crystal & symmetry & case & method & μ(Os) [μB] & trace of the relaxation volume tensor [Å3] & nearest Os–Ti separation [Å] \\
\hline
Ti (titanium) & P6$_{3}$/mmc, no. 194 & Os$_\text{Ti}$ & DFT-r2SCAN & 0 & -5.3 & 2.59 \\